{"compound": "C20H16Br4FeS8Se8", "space_group": "No. 2", "method": "rVV10", "density of electronic states g(E) within roughly 0.4 eV on either side of the Fermi level [states/eV per atom]": 0.124, "near-EF spin polarization [%]": -42.02, "max. atomic spin moment ms [μB]": 3.596}
{"compound": "MnFe2PdNi2", "space_group": "Pmmm", "method": "r2SCAN", "density of electronic states g(E) within roughly 0.4 eV on either side of the Fermi level [states/eV per atom]": 0.611, "max. atomic spin moment ms [μB]": 3.552}
{"compound": "Nb1 Pd1 Si1", "space_group": "No. 62", "system": "(001) biaxial strain, ε = +2%", "method": "HSE12", "density of electronic states g(E) within roughly 0.4 eV on either side of the Fermi level [states/eV per atom]": 0.364, "strain-induced change in total energy [meV per atom]": 11.83, "average in-plane stress (tensile positive) [GPa]": 6.488}
{"compound": "Al1 C3 Cr2 Ta2", "space_group": "No. 194", "system": "(0001) biaxial strain, ε = -0.5%", "method": "PBEsol", "density of electronic states g(E) within roughly 0.4 eV on either side of the Fermi level [states/eV per atom]": 0.518, "near-EF spin polarization [%]": 5.45, "max. atomic spin moment ms [μB]": 0.611, "strain-induced change in total energy [meV per atom]": 0.736, "average in-plane stress (tensile positive) [GPa]": -2.450}
{"compound": "ordered Al3Te3.5Se0.5", "space_group": "No. 6", "system": "at 1.5 GPa", "method": "vdW-DF-cx", "remark": "doubtful: the average over energy may be far from the value at the Fermi level itself, and can even change the other way", "density of electronic states g(E) within roughly 0.4 eV on either side of the Fermi level [states/eV per atom]": 0.195}
{"compound": "La3 Sb5 Ti1", "space_group": "No. 193", "method": "LAK", "remark": "doubtful", "density of electronic states g(E) within roughly 0.4 eV on either side of the Fermi level [states/eV per atom]": 0.368}
{"compound": "Nb1 Se2", "space_group": "No. 186", "system": "uniaxial strain ∥ [11-20]: +1%, transverse dimensions constant", "method": "BEEF-vdW", "density of electronic states g(E) within roughly 0.4 eV on either side of the Fermi level [states/eV per atom]": 0.752}
{"compound": "C3 Ge5 Pb1 Si7", "space_group": "No. 160", "method": "r2SCAN", "density of electronic states g(E) within roughly 0.4 eV on either side of the Fermi level [states/eV per atom]": 0.088}
{"compound": "Cd1 Mn1 Ni2", "space_group": "No. 139", "system": "constrained to the MnCdAl2 lattice", "method": "r2SCAN", "density of electronic states g(E) within roughly 0.4 eV on either side of the Fermi level [states/eV per atom]": 0.634, "max. atomic spin moment ms [μB]": 4.316, "orbital magnetic moment μL of the most magnetic species [μB]": 0.008}
{"compound": "ordered NbSe0.5S0.5", "space_group": "No. 8", "system": "(001) biaxial strain, ε = +2%", "method": "MS-B86bl", "density of electronic states g(E) within roughly 0.4 eV on either side of the Fermi level [states/eV per atom]": 0.663}
{"compound": "ordered Ta0.5Nb0.5C", "space_group": "No. 10", "system": "P2/m configuration", "method": "PBEsol", "density of electronic states g(E) within roughly 0.4 eV on either side of the Fermi level [states/eV per atom]": 0.333}
{"compound": "Mo2 S8 Ta1 Zr1", "space_group": "No. 25", "system": "(010) biaxial strain, ε = +2%", "method": "r2SCAN", "density of electronic states g(E) within roughly 0.4 eV on either side of the Fermi level [states/eV per atom]": 0.494}
{"compound": "LaSb2", "space_group": "P4/nmm", "method": "PBEsol+SOC", "density of electronic states g(E) within roughly 0.4 eV on either side of the Fermi level [states/eV per atom]": 0.650}
{"compound": "Co1 Fe3 Ta4", "space_group": "No. 139", "method": "PBEsol", "density of electronic states g(E) within roughly 0.4 eV on either side of the Fermi level [states/eV per atom]": 0.906, "near-EF spin polarization [%]": 35.70, "max. atomic spin moment ms [μB]": 1.178}
{"compound": "Co1 Mn1 Ti6", "space_group": "No. 69", "method": "BEEF-vdW", "density of electronic states g(E) within roughly 0.4 eV on either side of the Fermi level [states/eV per atom]": 1.313}
{"compound": "Al4 Ge1 Se10 Zr1", "space_group": "No. 38", "method": "AM05", "density of electronic states g(E) within roughly 0.4 eV on either side of the Fermi level [states/eV per atom]": 0.193}